Computed values

r2SCAN+U gives PbFe3(PO4)(SO4)(OH)6 (R3m) a lead 6s occupation number per atom of 1.9, a centre of gravity of the occupied Pb 6s states with respect to the top of the valence band of -5.12 eV, a lead 6p occupation number per atom of 0.8, a centre of gravity of the occupied Pb 6p states with respect to the top of the valence band of -3.52 eV, an iron 3d occupation number per atom of 5.6 and a centre of gravity of the occupied Fe 3d states with respect to the top of the valence band of -5.72 eV.
r2SCAN meta-GGA gives Zr$_{2}$CoIr$_{3}$Si$_{4}$ (P$\bar{4}$m2) an ε′(633 nm) of 1.4 and an imaginary dielectric function ε$_{2}$(633 nm) of 21.